Simulation summary

Calculations on Ru$_{2}$CoFeSc$_{2}$Sb$_{2}$ (#115) with r²SCAN yield a volume of 15.4 Å³/atom.

Calculations on HfCu$_{2}$O$_{4}$ (#2) with r²SCAN yield a volume of 10.9 Å³/atom.